Simulation summary

Within RPBE, Zn_6 on F-terminated TiN(111), F filling every site of the next N layer (unreacted with the surface) (remark: the same calculation in r2SCAN+rVV10 missed its lab check; a larger cell may hold a lower, longer shape; an idealized termination) is found to have an energy difference between heaped or upright and flat-lying structures (former minus latter) of -0.30 eV.

Within a mean-field microkinetic model on r²SCAN+rVV10//rev-vdW-DF2 (worse than guessing on published processes), thermal ALD of ZrSi2 on Si-terminated ZrSi2(021) (axes c < a < b) from ZrCpCl3, then SiH2Cl2 (doses: 10 Pa for 2 s then 100 Pa for 10 s, with 5 s purges) (remark: this model missed its lab check; the model has no sink for the precursor's carbon, so any that stays limits growth; some by-products' volatility is assumed; saturation is unsure, as dense layers rebuild the surface; no growth of ZrSi2, with solid ZrCl3 favoured; that may be false, as this functional puts deposition too far uphill) is found to have a net Si GPC at 100 °C of 0.00 atoms/nm², a net Zr GPC at 100 °C of 0.00 atoms/nm², a net Si GPC at 200 °C of 0.00 atoms/nm² and a net Zr GPC at 200 °C of 0.00 atoms/nm².

The etch reaction ScF3(s) + CF3COOH(g) → ScF2(CF3COO)(g) + HF(g) of ScF3 bulk [Pm-3m] was studied in RPBE//r²SCAN+rVV10 (remark: only r2SCAN+rVV10 has a lab check's verdict), where its overall reaction energy per atom removed equals 2.29 eV.

A Ta dopant on an Al site (Ta_Al) in sapphire (Al2O3) (net spin 2 μB at charge 0 and 3 μB at charge -1) was studied in HSE06, where its ΔQ (0/-1) equals 1.07 amu^½ Å and its ΔR_max between charge states 0 and -1 equals 0.08 angstrom.

Within HSE06, an H interstitial defect near the Al2SiO5–GaN(0001) interface (2.5 Å into the amorphous Al2SiO5 from interface 1, the Ga face, (0001), of GaN against Al2SiO5, bonded to 1 O at charge +1, bonded to 1 Al + 1 Si at charge -1) (remark: one site in one model; one charge is only metastable; this method missed its lab check) is found to have a (+1/0) charge transition level above the VBM of GaN of 5.29 eV, a (+1/0) charge transition level below the CBM of GaN of -2.08 eV, an Et − Ev (+1/0), a-Al2SiO5 of 6.11 eV and an EC − Et (+1/0, a-Al2SiO5) of -0.40 eV.

Within r²SCAN, a Mn–Si defect pair (Mn_Ga–Si_Ga) in GaN (charge 0, Cs symmetry, local vibrational mode: the 4th highest of 8, mainly a stretch of N-Si) (remark: may lie within the host's longitudinal optical band) is found to have a harmonic vibrational frequency of 758 cm-1 and a harmonic frequency with the defect's ²⁸Si replaced by ³⁰Si of 755 cm-1.

Within PBEsol, the band of the antisymmetric deformation of CH3 bonded to Al (8 modes per cell) at the reacting site after the step O-SiMe3* + Al2Me6 → O-Al2Me5* + SiMe4 (earlier: SiMe3(NMe2) binds at O-H and loses NMe2 as HNMe2) on (101) surface of α-cristobalite SiO2 with 4.9 Q³ silanols/nm² (1.6 nm² cell) (remark: such values missed their lab check in r2SCAN+rVV10; the product may have lower forms) is found to have an intensity-weighted mean harmonic frequency of 1393 cm-1.

Pb in place of Ba at the 180° domain wall on (100) in tetragonal BaTiO3 (with a and b clamped to SrTiO3, charge 0, defect at (0, 0, 0) of the non-polar parent's cell, one defect per 65 Å² of wall) was studied in r²SCAN+rVV10 (remark: not checked against measurements; the defect partly reverses its neighbours), where its energy of attraction between the defect and the domain wall (negative if they repel) equals 0.000 eV and its absolute energy difference between the two domains equals 0.000 eV.

Within r²SCAN+rVV10, (Ca, Zr) co-doped layered hexagonal AlN with 16.7% Ca and 16.7% Zr on the cation sites, layers held flat (clamped to the wurtzite phase's (0001) plane at +1% biaxial strain, one quasi-random Al32Ca8Zr8N48 cell) is found to have a volume per cation of 22.29 Å^3, a c/a of 1.383 and a σ∥ (mean in-plane stress, tensile positive) of -16.9 GPa.

Within r²SCAN with semicore states, an O atom (bonded to 3 Ga at 1.86 to 1.88 Å) (the highest in coupling of 3 such) in amorphous In-Ga oxide (In:Ga = 1:5) (defect-free, quenched sample 4) (remark: such values missed their lab check; a learned potential made the glass) is found to have a ¹⁷O quadrupole coupling C_Q (eQV_zz/h) of 6.70 MHz.

Within LAK ΔSCF on r²SCAN geometries, a Zn atom (with a share of the trapped electrons; neighbours O at 1.98, 1.98 and 2.00 Å; nearest metal In at 2.82 Å; 3.89 Å from the defect) at interstitial H (charge -1; as a hydroxyl; nearest metals Zn at 2.4 Å, Zn at 2.7 Å, Zn at 2.7 Å, In at 2.8 Å and In at 2.9 Å) in amorphous indium zinc oxide with an atomic In:Zn ratio of 1:3 (remark: not checked against measurements; a learned potential made the glass; it may ionize in a larger cell; metals trap two of the electrons, and in HSE06 such forms are almost never as stable as charge +1; includes a lasting rearrangement of the glass; without the cell's charged background, about 0.2 eV higher per unit of positive charge) is found to have a Zn 2p chemical shift in binding energy, referenced to the average of all Zn sites in the defect-free film of -0.32 eV.

Within r²SCAN, a Ga atom (bonded to 4 O; 3.13 Å from the defect) at an O vacancy (charge +2; the missing O was bonded to 2 In and 1 Ga; nearest metals In at 1.6 Å, Ga at 2.6 Å, In at 2.6 Å, Ga at 3.1 Å and Ga at 3.6 Å) in amorphous indium gallium oxide with an atomic In:Ga ratio of 1:2 (remark: such values missed their lab check; a learned potential made the glass; includes a lasting rearrangement of the glass) is found to have a ⁷¹Ga quadrupole coupling C_Q (eQV_zz/h) of 25.0 MHz and a quadrupolar asymmetry of 0.38.

Within PBEsol, antipolar orthorhombic (Pbca) ZrO2 with Gd on 12.5% of the cation sites and compensating vacancies on 3.12% of the O sites (clamped to the polar phase's (001) plane at +2% biaxial strain, in its own lowest orientation, one quasi-random Zr28Gd4O62 cell) (remark: not checked against measurements) is found to have a min(apc, bpc, cpc) of 5.006 angstrom, an intermediate pseudocubic lattice constant of 5.201 angstrom and a largest of the three pseudocubic cell lengths of 5.384 angstrom.

gaseous AlF3(py) (name: trifluoro(pyridine)aluminium) was studied in G0W0@ωB97X-D3(BJ)//ωB97X-D3(BJ) (remark: not checked against measurements), where its binding energy of occupied level 8, counted from the highest, with levels of like energy grouped equals 14.5 eV, its binding energy of occupied level 9, counted from the highest, with levels of like energy grouped equals 15.2 eV, its binding energy of occupied level 10, counted from the highest, with levels of like energy grouped equals 15.4 eV, its binding energy of occupied level 11, counted from the highest, with levels of like energy grouped equals 16.0 eV, its binding energy of occupied level 12, counted from the highest, with levels of like energy grouped equals 16.4 eV and its binding energy of occupied level 13, counted from the highest, with levels of like energy grouped equals 16.7 eV.

an ordinary near-interface O atom in the a-Al2O3/SnO(001) system (3.8 Å into the amorphous Al2O3 from interface 1, total charge +1, reaction: O-H → H on another O, sought towards the channel's middle) was studied in HISS + transition-state theory with a kT/h prefactor (remark: one path at one site in one model; not checked against measurements), where its order of magnitude, log10(k/s⁻¹), of the forward rate with zero-point vibrational energy correction at 125 °C equals 10.8, its order of magnitude, log10(k/s⁻¹), of the forward rate with zero-point vibrational energy correction at 400 °C equals 11.9, its decadic logarithm of the ZPVE-corrected rate constant of the reverse reaction in s⁻¹ at 125 °C equals -13.4 and its decadic logarithm of the ZPVE-corrected rate constant of the reverse reaction in s⁻¹ at 400 °C equals -2.4.

Within PBEsol on rescaled r²SCAN geometries, cleavage fracture on (111) planes in NiGa [Pm-3m] (cut between atomic planes 0.83 Å apart, with Ga outermost on one side and Ni on the other) (remark: not checked against measurements) is found to have an ideal work of separation to form two surfaces relaxed with (1×1) periodicity of 3.34 J m⁻², a sum of the unrelaxed surface energies of the two cleavage faces (γ1 + γ2) of 3.84 J m⁻² and an ideal cleavage strength (rigid separation, estimated at the opening where the r2SCAN stress peaks) of 21.5 GPa.

one Sr atom on suspended single-layer 1H-MoTe2 containing one Mo vacancy was studied in rev-vdW-DF2 on r²SCAN+rVV10 geometries (remark: not checked against measurements; leaving the opening costs more), where its through-sheet diffusion barrier from the deepest site equals 2.28 eV.

Within HSE06 on r²SCAN geometries, an O atom (bonded to 2 Ga and 1 Zn; 3.06 Å from the defect) at an O vacancy (charge 0; the missing O was bonded to 1 Ga and 3 Zn; nearest metals Zn at 1.5 Å, Ga at 1.7 Å, Zn at 2.2 Å, Zn at 2.2 Å and Zn at 3.3 Å) in amorphous gallium zinc oxide with an atomic Ga:Zn ratio of 1:2 (remark: such values missed their lab check; a learned potential made the glass) is found to have a ¹⁷O quadrupole coupling C_Q (eQV_zz/h) of 4.14 MHz.

Within LAK on r²SCAN geometries, an O atom (bonded to 2 In and 1 Zn; to 3 In and 1 Zn without the defect; 3.34 Å from the defect) at interstitial H (charge -1; as a hydroxyl; nearest metals Zn at 2.3 Å, Zn at 2.5 Å, In at 2.8 Å, Zn at 3.3 Å and In at 3.3 Å) in amorphous indium zinc oxide with an atomic In:Zn ratio of 1:1 (remark: such values missed their lab check; a learned potential made the glass; it may ionize in a larger cell; metals trap two of the electrons, and in HSE06 such forms are almost never as stable as charge +1) is found to have a ¹⁷O quadrupole coupling C_Q (eQV_zz/h) of 3.74 MHz.

Within HSE06, Al on Zr's site next to Si on Zr's site in monoclinic ZrO2 [P21/c] (charge 0, spin 1/2, about C1 symmetry, nucleus: Zr with 7 O at 2.04 to 2.36 Å, 2.16 Å from the atom with the most spin) (remark: a lower, rearranged state exists) is found to have a quadrupole interaction constant eQV_zz/h for zirconium-91 of 30.2 MHz, a η_EFG of 0.79, a Voronoi spin population of the atom of -0.005 electrons, an atomic s spin population ρs (PAW sphere) of -0.002 electrons and a d-projected spin magnetization within the atom's PAW sphere of -0.004 electrons.

Within harmonic transition-state theory on r²SCAN+rVV10//rev-vdW-DF2, the surface step H2* → 2 H* over the Si-terminated (112) facet of the tetragonal polymorph of WSi2 carrying 8.0 Cl per nm² (1.24 nm² cell) (remark: the same calculation in rev-vdW-DF2 missed its lab check on clean surfaces' barriers; the surface itself rearranges; the layer rearranges into a lower form than its reference; the layer has a lower arrangement that the search missed; may include a further rebuilding of the surface; the products may have a lower form, or attract; the saddle is mainly another motion than the bond's breaking) is found to have a log10 of the site-normalized backward rate constant in s⁻¹ at unit coverages, 300 °C of 9.2.

interstitial H near the Si(001)/Si2N2O interface (0.5 Å into the Si from interface 1, bonded to 1 Si at charge +1, bonded to 1 Si at charge -1, Fermi level at the VBM of Si, against H2 molecules) was studied in HISS (remark: one site in one model; includes a wider rearrangement of the stack; not checked against measurements), where its ΔHf (q = +1) equals -0.38 eV.

the ALD surface step NH3* + Br* → NH2* + HBr* on Mo(321) with 6.3 nm⁻² of preadsorbed Br (1.11 nm² cell) was studied in rev-vdW-DF2 (remark: this method missed its lab check on clean surfaces' barriers; it binds differently on the clean surface; the clean surface's value is doubtful), where its ΔETS relative to the clean surface (gas-phase reference for both) equals 1.18 eV.

Within ωB97X-D3(BJ), the reactant complex of the gas-phase insertion RuCl2(CO)3 + SiF2 → Ru(SiClF2)Cl(CO)3 (singlet) is found to have a S − ΣS(free reactants) at 298 K, 1 bar of -177.6 J/(mol K), a length of the extra ruthenium-fluorine bond connecting the two reaction partners of 2.15 angstrom, a Mayer bond order of the additional Ru–F bond between the two reactants of 0.25 and a q_Hirshfeld (first reactant fragment) of 0.15 e.

A surface O atom (bonded to 5 La; 3.3 Å below the adsorbate-free surface's top heavy atom) beside the adsorbed product of the step O-H* + AlCl3 → O-AlCl2* + HCl on hexagonal La2O3(0001) hydroxylated to 10.0 OH groups/nm² (coverage 0.83 per nm²) was studied in r²SCAN ΔSCF on r²SCAN+rVV10 geometries (remark: its lab check passed, but had no case like this; one of several forms of this termination; the surface is metastable, as it has a lower form; the substrate's O line converged slowly; the product may have lower forms), where its initial-state component of the O 1s binding energy shift with respect to the substrate line equals -0.32 eV.

Within PBEsol, the band of the scissor of NH2 bonded to Al (the lower in wavenumber of 2 such; 2 modes per cell) at the reacting site after the step N-H* + N-Hf(NH2)3* → (N)2Hf(NH2)2* + NH3 (earlier: HfCl4 binds at N-H and loses Cl as HCl, then NH3 replaces the grafted group's Cl with NH2, releasing HCl (three times)) on AlN(10-10) surface with each top-layer Al capped by one NH2 and each top-layer N by one H (0.9 nm² cell) (remark: not checked against measurements; the product may have lower forms) is found to have an IR intensity per cell from the dynamic dipole normal to the surface of 36 km/mol.

Within HSE06, a Te dopant on a S site (Te_S) in ordered GeSe0.25S0.75 [P-1] (an ordered alloy, on the 2i site with 3 Ge neighbours at a mean 2.43 Å) is found to have a closest tellurium–germanium distance, charge state 0 of 2.70 angstrom and a tellurium displacement from the lattice site in the 0 charge state of 0.21 angstrom.

Within r²SCAN+rVV10, SiH3(NiPr2) adsorption on clean P4_2/mnm SnO2(110) (coverage 0.78 per nm², intact) (remark: at best metastable, as a reacted form is lower in r2SCAN+rVV10) is found to have a net charge of the adsorbed species by Bader partitioning of 0.23 e and an adsorption-induced vacuum level shift of -1.21 eV.

A Co dopant on a Ti site (Co_Ti) in rutile TiO2 [P42/mnm] (net spin 3 μB at charge +2 and 2 μB at charge +1) was studied in HISS + one-dimensional multiphonon theory with HSE06 coupling (remark: the same atoms are lower as another defect; one charge is never the lowest (negative U); depends on the cell's size; the host also self-traps holes; from an extrapolated curve; such values missed their lab check badly, and real capture can be far faster), where its direct nonradiative multiphonon hole capture cross section at T = 300 K, initial charge state +1 equals 3.6e-15 cm².

Within HSE06 on r²SCAN geometries, an O atom (bonded to 2 In and 2 Ga; 2.53 Å from the defect) at an O vacancy (charge +2; the missing O was bonded to 2 In and 1 Ga; nearest metals In at 2.0 Å, Ga at 2.1 Å, Ga at 2.5 Å, In at 2.7 Å and Ga at 3.3 Å) in amorphous InGaZnO4 (cooled at 3 K/ps) (remark: such values missed their lab check; a learned potential made the glass) is found to have a ¹⁷O quadrupole coupling C_Q (eQV_zz/h) of -2.46 MHz.

Within rev-vdW-DF2, substitutional Sc at a lattice site 0.7 Å below the stepped Rh(211) surface (remark: this method missed its lab check on pure metals) is found to have a substitution energy E_sub (Sc on the Rh site, elemental solid reference states) of -2.85 eV and a seg. energy (ref. like site at depth 4.5 Å, negative favors this site) of -0.95 eV.

Within RPBE//rev-vdW-DF2, the dissociation of adsorbed MoCl5 into adsorbed MoCl4 and Cl on the H-covered, Si-terminated Mo3Si(110) surface (14.8 H nm⁻²) (1.35 nm² cell) (remark: the layer rearranges into a higher form than its reference, and a lower one may exist; a lower path, on which other bonds change too, may exist) is found to have a barrier height from the adsorbed reactant to the transition state of 0.30 eV and a ΔETS relative to the clean surface (gas-phase reference for both) of 0.69 eV.